Crystal  Space group  Functional  Remark  Energy relative to the composition-weighted average of La$_2$Mn$_5$B$_4$ and La$_2$Rh$_5$B$_4$ in their Fmmm forms [meV/atom]
Rh$_3$Mn$_2$La$_2$B$_4$  Fmmm  BEEF-vdW  doubtful: it includes the strain energy of another functional's geometry  -27.01